r2SCAN meta-GGA run on Sc₆Ge₂SiS₃ [C2/m] finished: unscreened Drude plasma energy = 2.90 eV, lowest of the three principal unscreened plasma energies = 2.49 eV, lowest plasmon energy ħω_pl = 17.71 eV, solar absorptivity of the opaque material = 55 %, visible light transmission (VLT) through a 10 nm film = 33 %, hyperbolic spectral bandwidth Δ(ħω) = 0.00 eV
r2SCAN+rVV10 shifted to the HSE06 gap run on Na2RaSnS4 [I-42m] finished: lowest photon energy with direct absorption coefficient α_dir ≥ 1 μm⁻¹ = 3.60 eV, computed absorption onset relative to the band gap = 0.08 eV, lowest photon energy with direct absorption coefficient α_dir ≥ 10 μm⁻¹ = 4.12 eV, 589 nm absorption coefficient due to k-conserving transitions = 0.00 per μm, ideal solar cell efficiency for a 0.5 μm thick absorber with direct absorption only = 0.9 %
r2SCAN meta-GGA run on LiGaCl₃ [Pnma] finished: bulk modulus = 21 GPa
r2SCAN+rVV10 run on Rb2YPaTe4 [P2/m] finished: magnetic moment per atom = 0.00 μ_B/atom
r2SCAN shifted to the HSE06 gap run on Nd2MoO4(SeO3)2 [P-1] finished: n_∞ = 1.97, ε_∞ = 3.90, index of refraction at 589 nm = 2.02, long-wavelength birefringence = 0.052, double refraction for 589 nm light = 0.054, ν_d = 33
r2SCAN meta-GGA run on Pd₄Cu₃Zn₂ [P3̄m1] finished: ΔE_f = -0.32 eV per atom
r2SCAN+rVV10 run on Sr2GaBi4 [I4/mmm] finished: mean atoms-in-molecules (AIM) charge on Sr = 1.36 e, mean atoms-in-molecules (AIM) charge on Ga = -0.18 e, mean atoms-in-molecules (AIM) charge on Bi = -0.63 e
r2SCAN meta-GGA run on Fe4PdPt15 [P4/mmm] finished: magnetic moment per atom = 0.00 μ_B/atom